Formula  Space group  Theory  Result
monoclinic Ra2PuO2(PO4)2  C2/m, monoclinic  r²SCAN+U  local magnetic moment on Pu 1.65 μB
TlIn(SeO4)2  C2/m  r²SCAN shifted to the HSE06 gap  refractive index at 589 nm nearly parallel to a* 1.80; index of refraction for b-polarized light (589 nm) 1.80; refractive index at 589 nm at 10° to the c axis 1.86
HfV4W  F-43m  r2SCAN  local magnetic moment on V 0.04 μB
hexagonal Mn5Sb4  P-6m2, hexagonal  r2SCAN  orbital-resolved DOS at E_F for Mn 3d (eV⁻¹ per Mn atom) 0.66; orbital-resolved DOS at E_F for Sb 5s (eV⁻¹ per Sb atom) 0.030; orbital-resolved DOS at E_F for Sb 5p (eV⁻¹ per Sb atom) 0.31